According to r²SCAN, orthorhombic Tc2Si (Pnma, #62) has a theoretical density of 8.96 g/cc, a ΔE vs. competing phases of 153 meV/atom, a cohesive energy per atom of 6.00 eV/atom and a Fermi-level density of states of 0.77 per eV per atom. At the r2SCAN+rVV10 level, tetragonal Pd2SeS (P-4, #81) shows a theoretical density of 7.29 g/cc, a cohesive energy per atom of 4.08 eV/atom and a Fermi-level density of states of 0.026 per eV per atom. According to HSE06, rhombohedral MgZrO3 (R3c, #161) has a calculated VBM–CBM gap of 6.5 eV. According to HSE06, tetragonal Cu3Ga3SiTe8 (P-4, #81) has a magnetization M of 0.0 Bohr magnetons per atom. At the r²SCAN level, monoclinic La2I3Cl3 (Cm, #8) shows a cell volume per atom of 35 Å³ per atom. According to r²SCAN, the rhombohedral Bi2MgSnO6(01-12) surface (R3, #146) has a surface energy of 0.8 J m-2. According to r²SCAN, hexagonal YPdTl (P-62m, #189) has a magnetization M of 0.0 Bohr magnetons per atom. According to time-dependent r2SCAN, monoclinic CoFeS4 (P21/c, #14) has an energy loss at the strongest EEL peak by time-dependent density functional theory of 24.7 eV.